Computed values

## PbSn7S2Se2Te4 [P1]
r2SCAN results
formation energy referenced to the C2/m phases of Pb4SSeTe2 and Sn4SSeTe2: -5.109 meV atom⁻¹